Calculated properties

Calculations on MoCp(CO)(NO) adsorbed on Mo(110) precovered with 11.4 O per nm² (in-plane cell area 1.75 nm²) with rev-vdW-DF2 (remark: the layer rearranges into a higher form than its reference, and a lower one may exist; the layer has a lower arrangement that the search missed) yield a shortest Mo-Mo bond length at the adsorbate/surface interface of 2.71 Å, a shortest C-Mo distance (adsorbate C, surface Mo) of 2.34 Å, a shortest O-Mo distance (adsorbate O, surface Mo) of 2.14 Å, a shortest N-Mo distance (adsorbate N, surface Mo) of 1.99 Å, a longest Mo-C bond length in the adsorbate of 2.36 Å and a max. C-C bond length (adsorbate) of 1.43 Å.